1. trigonal Pt2Tl3 (P-3m1, No. 164): AM05 D(E) averaged from about 0.2 eV below to about 0.2 eV above E_F 0.215 states/eV per atom, G_Hill 26.04 GPa, modulus of elasticity (Hill average) 71.69 GPa, second-order elastic constant C11 116.0 GPa, second-order elastic constant C12 81.21 GPa, second-order elastic constant C13 77.04 GPa
2. cubic TiAuF6 (Fm-3m, No. 225), with the lattice vectors of HfAuF6: PBEsol D(E) averaged from about 0.2 eV below to about 0.2 eV above E_F 0.719 states/eV per atom
3. tetragonal Ti2Mo2Ru (I4/mmm, No. 139), -1.2% [100] uniaxial strain: mBEEF V/N 14.9 Å³/atom
4. AlSbSe (P21/m): r²SCAN+D3(BJ) formation energy from the elements -0.54 eV per atom